DFT (r2SCAN) run on In₃O₇V [Cmcm, No. 63] finished: nearest-neighbour V–O distance = 1.75 angstrom, nearest-neighbour In–O distance = 2.19 angstrom
r²SCAN+rVV10 run on Ag2HgGeTeS3 [Cm] finished: nearest-neighbour Ge–S distance = 2.22 angstrom, nearest-neighbour Ag–S distance = 2.50 angstrom, nearest-neighbour Ge–Te distance = 2.59 angstrom, nearest-neighbour Hg–S distance = 2.63 angstrom
DFT (r2SCAN) run on BrH₃Li₄O₃ [P2₁/m, No. 11] finished: nearest-neighbour O–H distance = 0.96 angstrom, nearest-neighbour Li–O distance = 1.92 angstrom, nearest-neighbour Li–Br distance = 2.56 angstrom
DFT (r2SCAN) run on InS₄ScZn [Imma, No. 74] finished: nearest-neighbour Zn–S distance = 2.36 angstrom, nearest-neighbour Sc–S distance = 2.58 angstrom, nearest-neighbour In–S distance = 2.61 angstrom
DFT (r2SCAN) run on LaCu3O4 [Pm-3n] finished: nearest-neighbour Cu–O distance = 2.03 angstrom, nearest-neighbour La–O distance = 2.49 angstrom
r²SCAN+rVV10 run on Ba3Zn2P4 [C2/m] finished: P–P nearest-neighbor distance = 2.24 angstrom, nearest-neighbour Zn–P distance = 2.47 angstrom, nearest-neighbour Ba–P distance = 3.12 angstrom
DFT (r2SCAN) run on BaO₅PdY₂ [P4/mbm, No. 127] finished: nearest-neighbour Pd–O distance = 2.00 angstrom, nearest-neighbour Y–O distance = 2.22 angstrom, nearest-neighbour Ba–O distance = 2.93 angstrom
DFT (r2SCAN) run on Ba3Sc2O6 [I4/mmm] finished: nearest-neighbour Sc–O distance = 1.96 angstrom, nearest-neighbour Ba–O distance = 2.66 angstrom